Relaxed structures from a DFT study of interstitial O near the interface of Hf0.5Zr0.5O2/SiO2 on Si(001)

They can include metastable forms and reference structures, such as a clean host or a free molecule. Learned potentials proposed many of the starting structures, and made any amorphous part.

A periodic cell (H4Hf17O131Si122Zr16, charge -1, net moment 1 μB), relaxed in r2SCAN:
290
Lattice="10.8885 0 0 0 10.8885 0 1.0861 -0.355 38.0228" pbc="T T T"
O 2.837 2.781 0.229
Si 9.446 9.322 0.186
Si 4.005 3.917 0.268
Si 1.966 7.077 0.341
O 8.3 8.176 0.253
Si 1.566 1.779 0.405
Si 7.188 7.009 0.437
Si 4.086 9.421 0.385
Si 7.506 1.864 0.561
Si 9.188 3.637 0.588
Si 0.222 8.203 1.535
Si 2.818 0.092 1.605
Si 8.48 0.068 1.704
Si 5.662 2.843 1.664
Si 3.003 5.514 1.734
Si 5.623 8.233 1.723
Si 8.298 5.434 1.785
Si 0.083 2.809 1.868
Si 4.263 1.42 2.963
Si 9.771 6.843 2.98
Si 1.519 9.575 2.988
Si 7.027 9.612 3.022
Si 1.55 4.196 3.071
Si 4.331 6.854 3.119
Si 9.768 1.335 3.196
Si 6.922 4.157 3.158
Si 5.624 0.067 4.379
Si 2.921 2.774 4.385
Si 0.197 5.533 4.442
Si 2.9 8.234 4.392
Si 8.391 8.208 4.37
Si 0.247 -0.013 4.498
Si 8.337 2.75 4.452
Si 5.632 5.513 4.538
Si 1.597 1.408 5.794
Si 6.972 1.397 5.785
Si 4.246 4.118 5.805
Si 9.725 4.131 5.781
Si 1.559 6.88 5.783
Si 7.048 6.876 5.808
Si 9.727 9.533 5.797
Si 4.28 9.584 5.763
Si 8.354 0.03 7.126
Si 0.206 2.764 7.146
Si 2.901 5.504 7.146
Si 2.944 0.052 7.173
Si 5.628 2.763 7.152
Si 8.382 5.485 7.176
Si 5.653 8.228 7.15
Si 11.084 8.192 7.176
Si 4.307 1.41 8.538
Si 9.71 1.391 8.488
Si 1.556 4.145 8.507
Si 6.994 4.112 8.512
Si 4.289 6.839 8.503
Si 1.565 9.558 8.511
Si 7.021 9.577 8.519
Si 9.737 6.837 8.551
Si 11.05 0.007 9.849
Si 5.687 0.053 9.89
Si 8.342 2.734 9.875
Si 2.947 2.812 9.86
Si 5.641 5.474 9.882
Si 11.089 5.469 9.907
Si 2.945 8.207 9.876
Si 8.36 8.202 9.9
Si 1.556 1.403 11.096
Si 9.68 4.105 11.222
Si 1.581 6.844 11.237
Si 6.986 6.836 11.249
Si 4.351 9.557 11.218
Si 7.022 1.383 11.31
Si 4.313 4.129 11.296
Si 9.701 9.56 11.288
Si 2.961 0.104 12.429
Si 11.058 2.674 12.469
Si 2.959 5.537 12.633
Si 8.332 5.474 12.613
Si 11.105 8.193 12.605
Si 8.325 -0.018 12.724
Si 5.674 2.752 12.689
Si 5.678 8.203 12.661
Si 1.531 4.06 13.742
Si 1.667 9.622 13.771
Si 4.277 1.327 13.956
Si 9.783 1.336 13.96
Si 9.734 6.828 13.958
Si 7.008 4.131 14.074
Si 4.253 6.936 14.074
Si 7.004 9.498 14.187
Si 2.627 2.535 15.105
Si 10.941 5.199 15.113
Si 0.556 0.19 15.207
Si 8.724 2.967 15.243
Si 3.276 8.789 15.255
Si 5.095 10.42 15.273
Si 5.839 5.779 15.361
Si 8.251 7.858 15.5
O 1.561 1.407 15.614
O 9.844 4.094 15.682
O 7.057 6.784 15.77
H 0.855 5.832 16.179
O 3.069 3.334 16.435
O 8.189 2.178 16.559
O 11.212 10.252 16.595
H 5.373 -0.027 16.668
O 2.487 8.655 16.702
O 5.091 5.446 16.758
O 8.931 8.104 16.964
Si 1.295 9.369 17.589
O 6.497 3.598 17.842
Si 2.598 3.377 18
O 10.048 5.914 17.97
Si 7.859 2.74 18.062
O 1.076 3.981 18.069
Si 5.324 4.669 18.166
Si 9.795 7.498 18.229
O 11.235 8.242 18.237
O 9.242 3.486 18.502
O 2.687 1.889 18.585
O 3.84 4.208 18.657
Si 10.517 4.509 18.677
O 2.003 10.267 18.714
O 7.399 1.561 19.028
O 5.962 5.588 19.317
Si 2.108 0.759 19.59
O 8.998 7.729 19.629
O 0.602 1.259 19.929
O 6.67 10.093 19.987
O 10.767 4.782 20.224
Si 7.542 0.557 20.295
O 9.149 0.279 20.369
Si 6.429 5.22 20.844
O 2.992 0.576 20.906
O 7.877 4.554 21.041
Si 10.39 1.024 21.075
Si 9.237 8.009 21.232
Hf 6.037 8.83 21.363
O 5.342 4.169 21.464
O 6.437 6.699 21.515
O 10.459 8.944 21.482
O 7.141 1.192 21.704
O 3.313 5.736 21.677
O 10.041 2.417 21.883
Zr 9.762 4.467 21.875
O 4.186 8.222 21.867
O 9.368 6.612 22.089
O 1.599 7.665 22.14
O 7.924 8.631 22.057
O 2.926 3.118 22.19
Si 3.948 4.352 22.24
O 10.986 0.257 22.365
Si 3.066 7.165 22.383
O 5.42 10.302 22.607
Hf 3.225 1.036 22.855
Zr 0.718 9.197 23.126
O 11.353 4.773 23.164
O 2.595 9.95 23.283
Zr 7.64 6.662 23.401
Hf 6.624 0.852 23.619
O 4.967 1.977 23.622
O 1.621 1.791 23.738
O 6.516 5.027 23.843
O 3.88 4.594 23.887
O 8.907 4.86 23.944
Hf 10.467 1.513 24.007
O 8.452 1.964 24.042
O 3.391 7.183 24.046
O 5.92 7.627 24.068
Hf 1.894 3.799 24.227
Zr 4.461 9.194 24.159
O 11.519 7.779 24.666
Zr 10.469 5.987 24.81
O 10.661 10.595 24.772
O 8.777 7.447 24.863
O 6.283 10.136 24.933
O 3.769 0.327 25.034
Hf 5.085 5.924 25.03
Zr 7.551 3.606 25.095
O 11.029 3.058 25.302
O 1.444 5.44 25.497
O 6.623 1.665 25.604
Zr 4.589 2.207 25.843
O 2.738 2.988 25.945
O 5.619 4.018 25.945
Hf 2.197 7.281 26.05
O 3.752 8.732 26.033
O 6.751 6.231 26.358
O 3.814 6.014 26.554
O 8.632 9.72 26.605
O 9.823 5.932 26.671
O 1.482 0.764 26.864
Hf 8.322 7.561 26.89
O 1.291 9.067 26.852
Zr 3.034 10.432 26.921
Hf 10.545 10.404 26.852
Zr 6.818 10.576 26.857
O 8.017 3.703 26.989
O 9.936 1.439 27.109
Hf 0.926 2.674 27.233
O 4.735 0.799 27.386
O 6.538 8.731 27.666
Zr 6.512 4.884 27.979
O 1.912 6.808 28.061
O 9.983 7.883 28.093
O 7.287 1.081 28.266
O 10.401 3.871 28.291
O 4.933 3.539 28.436
O 2.258 3.675 28.406
Hf 8.892 2.439 28.514
Zr 3.376 5.408 28.569
O 8.055 6.141 28.617
Hf 9.992 5.827 28.831
O 2.923 9.575 28.777
O 10.81 10.326 28.843
O 5.238 6.338 28.942
Zr 0.905 8.505 29.013
Zr 5.581 1.748 29.324
O 0.866 1.792 29.483
O 7.314 3.444 29.495
Hf 5.812 8.332 29.564
O 5.397 10.41 29.75
O 3.682 1.397 29.961
O 11.144 6.896 30.169
Hf 2.306 2.875 30.318
O 9.207 1.759 30.381
O 2.894 5.038 30.439
O 7.475 8.255 30.467
Hf 3.433 10.219 30.587
Zr 10.831 0.383 30.784
O 9.534 4.653 30.808
O 1.446 9.331 30.861
O 4.346 8.41 30.96
O 9.895 9.33 31.011
O 5.805 2.497 31.339
Zr 7.868 3.32 31.517
Si 8.486 8.727 31.635
O 1.017 3.668 31.739
O 1.987 0.844 31.754
Si 10.572 4.528 32.037
Hf 11.177 7.878 32.103
O 3.454 3.313 32.167
O 6.99 4.998 32.152
O 2.378 7.204 32.37
O 9.158 7.5 32.422
O 7.812 10.003 32.386
Si 4.808 2.602 32.623
Zr 2.534 5.208 32.551
O 10.064 0.543 32.669
O 11.233 5.833 32.69
O 7.748 1.796 32.808
O 3.29 9.84 32.857
O 4.61 5.813 33.032
O 6.158 7.654 33.017
Si 8.512 0.398 33.09
Si 2.806 0.466 33.124
O 4.297 1.148 33.135
Hf 4.131 7.945 33.06
O 9.726 3.66 33.172
Si 6.281 6.039 33.171
O 11.163 8.761 33.943
O 5.416 3.357 33.95
O 1.96 0.782 34.449
O 2.332 5.176 34.555
O 7.173 5.83 34.569
O 8.224 0.146 34.699
Si 9.959 3.498 34.804
O 3.431 7.588 34.954
O 11.465 2.897 35.19
O 8.762 2.603 35.42
O 9.647 4.973 35.396
O 9.235 7.528 35.368
Si 10.735 8.187 35.362
Si 1.928 1.994 35.512
O 3.451 2.608 35.499
Si 5.072 2.866 35.455
Si 8.466 6.109 35.486
Si 2.399 6.471 35.498
Si 7.774 1.335 35.666
O 6.163 1.662 35.708
O 11.807 7.07 35.839
O 10.773 9.289 36.641
O 5.386 3.893 36.717
O 1.83 1.325 37.017
O 2.791 5.902 37.014
O 7.854 6.045 37.03
O 8.119 0.849 37.182
H 5.813 9.636 37.199
H 10.797 3.721 37.305
O 4.085 7.923 37.988

A periodic cell (H4Hf17O131Si122Zr16, charge -2), relaxed in r2SCAN:
290
Lattice="10.8885 0 0 0 10.8885 0 1.0861 -0.355 38.0228" pbc="T T T"
O 2.839 2.755 0.199
O 8.293 8.156 0.223
Si 9.444 9.304 0.204
Si 4.006 3.896 0.284
Si 1.568 1.759 0.415
Si 7.184 6.993 0.449
Si 1.962 7.064 0.365
Si 4.078 9.401 0.402
Si 7.502 1.842 0.578
Si 9.18 3.615 0.604
Si 0.216 8.188 1.524
Si 2.812 0.075 1.606
Si 8.481 0.048 1.698
Si 5.659 2.825 1.654
Si 3.004 5.497 1.725
Si 5.621 8.213 1.723
Si 8.292 5.421 1.783
Si 0.087 2.791 1.864
Si 4.261 1.404 2.967
Si 9.769 6.829 2.985
Si 1.513 9.555 2.991
Si 7.024 9.598 3.026
Si 1.549 4.184 3.076
Si 4.33 6.833 3.123
Si 9.769 1.317 3.195
Si 6.918 4.139 3.157
Si 5.621 0.05 4.374
Si 8.336 2.733 4.441
Si 2.92 2.761 4.377
Si 0.199 5.521 4.436
Si 2.899 8.216 4.384
Si 8.39 8.195 4.363
Si 0.247 -0.027 4.494
Si 5.634 5.498 4.534
Si 1.598 1.395 5.792
Si 6.97 1.385 5.783
Si 4.244 4.104 5.803
Si 9.724 4.117 5.777
Si 1.558 6.869 5.784
Si 7.049 6.864 5.806
Si 9.725 9.521 5.796
Si 4.277 9.568 5.762
Si 8.353 0.019 7.119
Si 0.206 2.753 7.137
Si 5.629 2.752 7.144
Si 2.901 5.493 7.139
Si 5.653 8.216 7.142
Si 2.945 0.041 7.165
Si 8.383 5.474 7.168
Si 11.084 8.181 7.169
Si 4.308 1.401 8.535
Si 9.711 1.381 8.484
Si 1.555 4.135 8.503
Si 6.994 4.103 8.507
Si 4.288 6.829 8.499
Si 9.738 6.827 8.548
Si 1.564 9.549 8.507
Si 7.021 9.567 8.515
Si 11.052 -0.001 9.841
Si 5.688 0.046 9.884
Si 8.344 2.726 9.865
Si 2.949 2.804 9.853
Si 5.643 5.466 9.874
Si 11.091 5.461 9.901
Si 2.946 8.198 9.868
Si 8.362 8.195 9.893
Si 1.557 1.397 11.094
Si 9.681 4.097 11.218
Si 1.583 6.838 11.235
Si 6.986 6.829 11.244
Si 4.349 9.552 11.215
Si 7.025 1.377 11.305
Si 4.315 4.124 11.291
Si 9.704 9.554 11.284
Si 2.96 0.098 12.424
Si 11.06 2.67 12.463
Si 2.964 5.534 12.628
Si 8.333 5.469 12.602
Si 11.109 8.19 12.6
Si 8.33 -0.022 12.717
Si 5.677 2.748 12.68
Si 5.679 8.199 12.652
Si 1.536 4.055 13.739
Si 1.667 9.62 13.777
Si 4.279 1.324 13.948
Si 9.785 1.334 13.961
Si 9.735 6.824 13.951
Si 7.011 4.129 14.069
Si 4.255 6.937 14.074
Si 7.008 9.494 14.179
Si 2.635 2.532 15.098
Si 10.941 5.195 15.1
Si 0.56 0.193 15.206
Si 8.726 2.968 15.236
Si 5.846 5.782 15.348
Si 3.282 8.793 15.255
Si 5.1 10.418 15.263
Si 8.254 7.856 15.489
O 1.568 1.408 15.62
O 9.846 4.094 15.69
O 7.064 6.781 15.781
H 0.852 5.829 16.169
O 3.079 3.325 16.436
O 8.195 2.185 16.563
O 11.22 10.271 16.61
H 5.375 -0.029 16.659
O 5.094 5.447 16.748
O 2.504 8.682 16.719
O 8.939 8.108 16.959
Si 1.306 9.389 17.597
O 6.502 3.606 17.851
Si 2.608 3.38 17.995
O 10.059 5.926 17.979
Si 7.865 2.75 18.059
O 1.084 3.982 18.072
Si 5.327 4.68 18.155
Si 9.805 7.512 18.221
O 11.244 8.256 18.241
O 9.245 3.497 18.51
O 2.7 1.899 18.604
O 3.844 4.219 18.654
Si 10.526 4.516 18.671
O 1.997 10.28 18.745
O 7.407 1.579 19.039
O 5.963 5.603 19.308
Si 2.115 0.776 19.611
O 9.01 7.747 19.627
O 0.61 1.293 19.946
O 6.677 10.112 19.992
O 10.775 4.783 20.223
Si 7.551 0.575 20.303
O 9.159 0.296 20.372
Si 6.419 5.242 20.835
O 2.99 0.604 20.939
Si 10.393 1.047 21.082
O 7.869 4.582 21.054
Si 9.239 8.027 21.229
Hf 6.036 8.855 21.366
O 5.326 4.198 21.456
O 6.423 6.724 21.503
O 10.449 8.973 21.495
O 7.157 1.199 21.718
O 3.3 5.769 21.665
O 10.03 2.433 21.901
Zr 9.764 4.488 21.867
O 4.182 8.252 21.864
O 9.374 6.63 22.087
O 1.599 7.712 22.127
O 7.922 8.639 22.055
O 2.902 3.159 22.209
Si 3.935 4.387 22.237
O 10.99 0.283 22.375
Si 3.061 7.198 22.373
O 5.408 10.324 22.609
Hf 3.242 1.082 22.889
Zr 0.719 9.23 23.128
O 11.345 4.783 23.174
O 2.601 9.984 23.331
Zr 7.633 6.682 23.384
Hf 6.581 0.886 23.623
O 4.967 2.015 23.572
O 1.614 1.814 23.758
O 6.501 5.063 23.828
O 3.869 4.65 23.878
O 8.893 4.866 23.938
Hf 10.458 1.546 24.01
O 3.373 7.216 24.04
O 8.431 1.981 24.064
O 5.911 7.65 24.061
Hf 1.91 3.812 24.233
Zr 4.458 9.227 24.165
O 11.5 7.787 24.649
Zr 10.454 5.986 24.811
O 10.653 10.622 24.772
O 8.763 7.438 24.866
O 6.298 10.138 24.923
Hf 5.069 5.961 25.022
O 3.805 0.371 25.099
Zr 7.528 3.622 25.062
O 11.029 3.081 25.313
O 1.433 5.458 25.503
O 6.571 1.684 25.625
O 2.747 3.009 25.948
O 5.619 4.072 25.915
Hf 2.172 7.303 26.021
O 3.741 8.724 26.032
Zr 4.619 2.265 26.118
O 6.732 6.237 26.363
O 3.788 6.025 26.555
O 8.64 9.687 26.61
O 9.816 5.94 26.679
O 1.258 9.068 26.849
Hf 10.532 10.424 26.841
Zr 6.804 10.544 26.847
O 1.493 0.776 26.882
Hf 8.312 7.542 26.895
Zr 3.03 10.416 26.922
O 8.013 3.692 26.963
O 9.944 1.458 27.096
Hf 0.934 2.683 27.231
O 4.799 0.617 27.459
O 6.521 8.707 27.686
Zr 6.485 4.826 27.931
O 1.862 6.834 28.054
O 9.936 7.859 28.149
O 5.027 3.19 28.157
O 7.345 1.012 28.272
O 10.407 3.873 28.294
O 2.305 3.674 28.405
Hf 8.885 2.438 28.504
Zr 3.273 5.48 28.568
O 8.016 6.089 28.604
O 2.904 9.548 28.783
O 10.785 10.337 28.839
Hf 9.959 5.815 28.855
O 5.203 6.238 28.934
Zr 0.849 8.514 29.031
Zr 5.63 1.591 29.372
O 0.878 1.795 29.481
O 7.288 3.42 29.486
Hf 5.807 8.265 29.575
O 5.424 10.351 29.828
O 3.688 1.351 29.958
O 11.146 6.87 30.177
Hf 2.327 2.852 30.326
O 9.214 1.765 30.369
O 2.928 5.004 30.446
O 7.473 8.204 30.468
Hf 3.415 10.177 30.593
Zr 10.822 0.385 30.784
O 9.521 4.647 30.807
O 4.318 8.346 30.937
O 1.433 9.317 30.87
O 9.895 9.307 30.991
O 5.783 2.494 31.334
Zr 7.852 3.315 31.512
Si 8.489 8.703 31.624
O 1.012 3.659 31.716
O 1.983 0.826 31.753
Si 10.564 4.509 32.035
O 6.981 4.989 32.148
Hf 11.176 7.858 32.124
O 3.436 3.278 32.191
O 2.368 7.176 32.371
O 9.157 7.48 32.417
O 7.808 9.982 32.364
Si 4.803 2.579 32.637
Zr 2.525 5.18 32.571
O 10.048 0.525 32.658
O 11.225 5.809 32.697
O 7.732 1.769 32.769
O 3.285 9.814 32.843
O 4.605 5.789 33.039
O 6.146 7.635 33.012
Si 2.806 0.445 33.124
Si 8.494 0.378 33.083
O 4.304 1.113 33.125
Hf 4.119 7.916 33.07
O 9.721 3.633 33.161
Si 6.275 6.022 33.181
O 11.152 8.745 33.947
O 5.417 3.332 33.957
O 1.961 0.757 34.447
O 2.334 5.16 34.561
O 7.17 5.815 34.568
O 8.199 0.13 34.684
Si 9.955 3.474 34.801
O 3.423 7.567 34.947
O 11.463 2.87 35.172
O 8.752 2.576 35.39
O 9.639 4.949 35.382
O 9.23 7.506 35.355
Si 10.726 8.174 35.377
Si 1.927 1.967 35.52
O 3.447 2.588 35.479
Si 5.069 2.848 35.472
Si 8.461 6.089 35.499
Si 2.394 6.452 35.518
Si 7.768 1.312 35.675
O 6.158 1.638 35.707
O 11.798 7.046 35.823
O 10.771 9.269 36.645
O 5.384 3.876 36.721
O 1.831 1.302 37.016
O 2.787 5.893 37.022
O 7.853 6.024 37.033
O 8.134 0.832 37.178
H 5.81 9.619 37.218
H 10.771 3.684 37.308
O 4.08 7.906 37.979

A periodic cell (H4Hf17O131Si122Zr16, charge -2), relaxed in r2SCAN:
290
Lattice="10.8885 0 0 0 10.8885 0 1.0861 -0.355 38.0228" pbc="T T T"
O 2.842 2.754 0.206
O 8.298 8.155 0.243
Si 9.451 9.299 0.233
Si 4.008 3.896 0.292
Si 1.573 1.755 0.423
Si 1.978 7.055 0.376
Si 4.086 9.4 0.415
Si 7.187 6.995 0.475
Si 7.506 1.837 0.589
Si 9.185 3.611 0.617
Si 0.228 8.178 1.536
Si 2.817 0.073 1.616
Si 8.486 0.048 1.715
Si 5.664 2.823 1.661
Si 3.014 5.492 1.741
Si 5.624 8.215 1.744
Si 8.298 5.417 1.797
Si 0.094 2.788 1.874
Si 4.267 1.403 2.976
Si 9.777 6.825 2.998
Si 1.521 9.552 3.002
Si 7.03 9.598 3.043
Si 1.555 4.181 3.087
Si 4.336 6.831 3.14
Si 9.776 1.317 3.208
Si 6.923 4.136 3.168
Si 5.626 0.052 4.387
Si 2.926 2.759 4.387
Si 0.205 5.518 4.448
Si 2.905 8.215 4.397
Si 8.397 8.193 4.374
Si 0.254 -0.03 4.504
Si 8.342 2.732 4.452
Si 5.642 5.496 4.547
Si 1.605 1.394 5.802
Si 6.976 1.385 5.794
Si 4.249 4.103 5.814
Si 9.73 4.116 5.788
Si 1.563 6.868 5.795
Si 7.056 6.863 5.818
Si 9.731 9.52 5.807
Si 4.283 9.568 5.773
Si 8.359 0.019 7.128
Si 0.212 2.752 7.146
Si 2.907 5.493 7.149
Si 2.951 0.041 7.176
Si 5.634 2.752 7.155
Si 8.39 5.474 7.179
Si 5.66 8.216 7.152
Si 11.09 8.181 7.179
Si 4.314 1.402 8.544
Si 9.716 1.381 8.492
Si 1.561 4.135 8.512
Si 7 4.104 8.517
Si 4.294 6.83 8.508
Si 1.57 9.549 8.516
Si 7.027 9.568 8.525
Si 9.744 6.827 8.558
Si 11.057 0 9.85
Si 5.694 0.047 9.892
Si 8.35 2.727 9.873
Si 2.955 2.805 9.862
Si 5.649 5.467 9.882
Si 11.097 5.462 9.909
Si 2.952 8.2 9.876
Si 8.368 8.196 9.902
Si 1.562 1.399 11.101
Si 9.686 4.099 11.225
Si 1.589 6.84 11.241
Si 4.355 9.555 11.221
Si 7.031 1.38 11.312
Si 4.32 4.126 11.299
Si 6.991 6.831 11.251
Si 9.71 9.556 11.291
Si 2.967 0.101 12.431
Si 11.065 2.672 12.469
Si 2.969 5.537 12.633
Si 8.339 5.471 12.609
Si 11.115 8.192 12.606
Si 8.335 -0.019 12.724
Si 5.683 2.75 12.688
Si 5.684 8.202 12.658
Si 1.54 4.058 13.742
Si 1.673 9.623 13.783
Si 4.285 1.327 13.955
Si 9.79 1.337 13.967
Si 9.74 6.827 13.956
Si 7.016 4.132 14.076
Si 4.261 6.941 14.078
Si 7.012 9.498 14.184
Si 2.639 2.537 15.101
Si 10.947 5.199 15.105
Si 0.566 0.197 15.21
Si 8.732 2.972 15.242
Si 3.288 8.795 15.26
Si 5.106 10.421 15.269
Si 5.851 5.787 15.352
Si 8.258 7.861 15.491
O 1.574 1.413 15.625
O 9.852 4.098 15.695
O 7.07 6.785 15.784
H 0.86 5.833 16.173
O 3.081 3.337 16.436
O 8.2 2.19 16.569
O 11.225 10.274 16.613
H 5.381 -0.027 16.666
O 5.094 5.457 16.75
O 2.51 8.683 16.723
O 8.945 8.119 16.958
Si 1.312 9.393 17.6
O 6.504 3.617 17.847
Si 2.61 3.39 17.995
O 10.06 5.934 17.977
Si 7.866 2.759 18.062
O 1.085 3.99 18.073
Si 5.329 4.689 18.156
Si 9.809 7.52 18.221
O 11.25 8.26 18.245
O 9.246 3.507 18.515
O 2.705 1.907 18.599
O 3.846 4.228 18.656
Si 10.528 4.525 18.671
O 2.004 10.286 18.745
O 7.402 1.591 19.043
O 5.966 5.612 19.308
Si 2.114 0.787 19.605
O 9.011 7.758 19.625
O 0.606 1.302 19.927
O 6.67 10.127 20.003
O 10.779 4.798 20.222
Si 7.545 0.589 20.308
O 9.153 0.31 20.374
Si 6.422 5.258 20.837
O 2.985 0.62 20.936
Si 10.395 1.06 21.07
O 7.871 4.597 21.057
Si 9.243 8.044 21.224
Hf 6.032 8.872 21.381
O 5.327 4.216 21.459
O 6.43 6.743 21.497
O 10.452 8.992 21.486
O 7.15 1.216 21.722
O 3.298 5.786 21.66
O 4.175 8.269 21.829
O 10.033 2.447 21.89
Zr 9.767 4.505 21.865
O 9.381 6.648 22.084
O 1.598 7.727 22.12
O 7.929 8.655 22.055
O 2.907 3.171 22.205
Si 3.933 4.405 22.234
O 11.006 0.301 22.358
Si 3.063 7.22 22.36
O 5.395 10.351 22.619
Hf 3.243 1.094 22.883
Zr 0.721 9.246 23.12
O 11.341 4.79 23.177
O 2.605 9.997 23.329
Zr 7.642 6.711 23.379
Hf 6.581 0.905 23.63
O 4.958 2.032 23.601
O 1.619 1.828 23.756
O 6.503 5.091 23.818
O 3.864 4.672 23.874
O 8.893 4.892 23.937
Hf 10.46 1.564 23.99
O 3.379 7.244 24.032
O 5.912 7.684 24.032
O 8.431 2.002 24.055
Hf 1.909 3.826 24.236
Zr 4.461 9.257 24.184
O 11.503 7.798 24.638
Zr 10.451 6.008 24.815
O 10.653 10.64 24.754
O 8.761 7.468 24.865
O 6.311 10.164 24.929
Zr 7.526 3.646 25.047
Hf 5.073 5.988 25.007
O 3.804 0.369 25.11
O 11.017 3.08 25.313
O 1.427 5.468 25.502
O 6.581 1.709 25.63
O 2.747 3.03 25.946
O 5.623 4.097 25.899
Hf 2.189 7.308 26.005
Zr 4.613 2.287 26.099
O 3.776 8.732 26.054
O 6.721 6.289 26.355
O 3.794 6.022 26.539
O 8.654 9.713 26.623
O 9.809 5.979 26.68
O 1.508 0.796 26.836
O 1.304 9.069 26.811
Hf 10.559 10.433 26.824
O 8.005 3.74 26.95
Hf 8.314 7.573 26.898
Zr 3.036 10.426 26.934
Zr 6.829 10.585 26.853
O 9.932 1.458 27.141
Hf 0.907 2.683 27.24
O 4.794 0.655 27.459
O 6.513 8.762 27.691
Zr 6.47 4.873 27.919
O 1.877 6.82 28.04
O 4.986 3.257 28.146
O 9.964 7.89 28.145
O 7.318 1.068 28.286
O 10.384 3.923 28.286
O 2.275 3.659 28.403
Hf 8.849 2.512 28.487
Zr 3.266 5.436 28.549
O 8.009 6.14 28.595
O 2.893 9.54 28.831
O 10.993 10.353 28.759
Hf 9.951 5.852 28.876
O 5.17 6.262 28.92
Zr 0.883 8.496 29.008
Zr 5.602 1.649 29.356
O 11.689 1.845 29.457
O 7.241 3.493 29.469
Hf 5.695 8.28 29.536
O 3.654 1.391 29.915
O 5.362 10.404 29.854
O 11.153 6.898 30.19
Hf 2.273 2.845 30.332
O 9.168 1.95 30.391
O 2.924 4.982 30.437
O 9.212 9.928 30.38
O 7.269 8.148 30.541
Hf 3.409 10.242 30.608
Zr 10.657 0.4 30.687
O 9.516 4.72 30.84
O 1.164 9.341 30.926
O 4.271 8.388 30.962
O 5.78 2.493 31.337
Si 8.35 9.011 31.39
Zr 7.842 3.344 31.505
O 1.993 0.842 31.723
O 1.006 3.692 31.745
Si 10.556 4.536 32.063
O 9.327 7.982 32.134
O 3.433 3.261 32.197
O 6.988 5.038 32.158
Hf 11.298 7.845 32.19
O 2.42 7.137 32.344
O 7.596 10.065 32.382
O 9.968 0.406 32.614
Si 4.801 2.557 32.641
Zr 2.56 5.152 32.587
O 11.193 5.836 32.747
O 7.744 1.837 32.81
O 3.211 9.808 32.834
Si 8.416 0.389 33.083
Si 2.774 0.454 33.111
O 4.295 1.086 33.112
O 4.606 5.782 33.059
O 6.123 7.646 33.118
Hf 4.125 7.933 33.091
O 9.726 3.651 33.188
Si 6.271 6.03 33.215
O 5.408 3.316 33.962
O 11.254 8.694 34.017
O 1.94 0.776 34.437
O 2.32 5.157 34.571
O 7.188 5.797 34.587
O 8.174 0.138 34.693
Si 9.952 3.474 34.825
O 3.384 7.568 34.95
O 11.46 2.872 35.196
O 9.247 7.491 35.332
O 8.752 2.576 35.419
O 9.643 4.943 35.426
Si 10.751 8.144 35.425
Si 1.923 1.968 35.53
O 3.443 2.586 35.486
Si 5.065 2.847 35.483
Si 8.467 6.082 35.528
Si 2.388 6.436 35.545
Si 7.763 1.314 35.694
O 6.153 1.642 35.733
O 11.792 7.002 35.915
O 5.379 3.882 36.727
O 10.776 9.257 36.672
O 1.837 1.291 37.022
O 2.83 5.873 37.033
O 7.85 6.041 37.055
O 8.133 0.824 37.193
H 5.822 9.616 37.231
H 10.783 3.683 37.325
O 4.09 7.904 37.99
